SnSi5Ge6 [C2], (010) biaxial strain, ε∥ = +2%, ε⊥ = 0 by GFN1-xTB (tight binding) → lowest Γ-point phonon frequency excluding acoustic modes (imaginary reported as negative) 62.36 cm^-1
In4NPAs2 [Cm], +2.4% biaxial strain in the (001) plane, other dimensions held by DFT-LDA → total energy per atom referenced to zero strain 12.72 meV atom⁻¹, direction-averaged in-plane stress σip (positive for tension) 3.411 GPa
ScInGa2O6 [R3] by MACE-MPA-0 (machine-learned potential) → lowest Γ-point phonon frequency excluding acoustic modes (imaginary reported as negative) 132.4 cm^-1
CdSnO3 [R32] by GGA-PBE → electron band mass 0.15 m0
2H-SiC [P6_3mc], starting prototype: wurtzite by DFT-LDA (remark: doubtful: it includes the strain energy of another functional's geometry) → energy relative to the P63mc (form 1) phase 3.47 meV atom⁻¹
MgPbO2 [P4mm] by rev-vdW-DF2 → Hill shear modulus 15.17 GPa, isotropic Young's modulus in the Voigt–Reuss–Hill (VRH) scheme 39.41 GPa, elastic stiffness c11 113.8 GPa, elastic stiffness c12 86.75 GPa, elastic stiffness c13 13.75 GPa
Hf [Fm-3m] by LAK → B0 108 GPa [expt.: Hf (phase not stated): bulk modulus = 109 GPa (298 K, isothermal)]
LaAs2AlO6 [R3], at a pressure of 7.5 GPa by HSE06@PBE → calculated smallest direct gap 4.806 eV
RhPd [P4/mmm], -3.6% uniaxial strain along [110], other dimensions held by GGA-PBEsol → lowest Γ-point phonon frequency excluding acoustic modes (imaginary reported as negative) 171.8 cm^-1
W2MoReS8 [P3m1] by r2SCAN+rVV10 → electronic density of states near the Fermi level (within about 0.4 eV) 0.275 states/eV per atom
AgCuHgI4 [P222], -1% biaxial strain in the (001) plane by GGA-PBE → calculated band-gap energy 0.61 eV
HfSnS4, sheet by HSEsol → conduction band minimum below the vacuum level 6.22 eV
WNb2 [Fmmm] by WC → electronic density of states near the Fermi level (within about 0.2 eV) 0.868 states/eV per atom, mean Fermi velocity ⟨vF⟩ 5.858 10⁵ m/s
Ag2Ga2TeSe3 [Fmm2] by r²SCAN → elastic Debye temperature θD 197.5 K
hexagonal diamond Si [P6_3/mmc], (0001) biaxial strain, ε = -1.5% by GGA-PBEsol → ε⊥ (normal to the (0001) plane) 0.579 %
FeNbO2Se2 [P2/m], alternating spin-up and spin-down (100) planes by rev-vdW-DF2 → D_calc 5.911 g/cm³, avg. NN distance rNN 2.134 Å
In5AlP2As4 [Pm] by PBE0 → calculated smallest direct gap 1.481 eV
V3MoO6 [R3] by PET-OMat-S (machine-learned potential) (remark: doubtful: it relaxed to a cell whose proportions differ from the given one's by over 8%) → average volume per atom 11.2 Å³ per atom
YAl2GaO6 [R3] by r²SCAN → calculated band-gap energy 4.88 eV
Pb4S2SeTe [R3m] by MACE-MPA-0 (machine-learned potential) → B0 44 GPa
MgCuP [Pnma], +3.6% shear strain between [001] and [010] by GGA-PBE → avg. NN distance rNN 2.470 Å, shortest Cu–X distance (X in the first shell) 2.406 Å, distance from Cu to its farthest first-shell neighbor 2.485 Å
GeHf3O8 [Pmmm] by PW91 → electron band mass 0.32 m0
PbAl2ZrO6 [P4/mmm] by SevenNet-0 (machine-learned potential) → E_f -2.52 eV/atom
Al3As2Sb [I-4m2], (001) biaxial strain, ε∥ = +2%, ε⊥ = 0 by GGA-PBE → calculated smallest direct gap 0.936 eV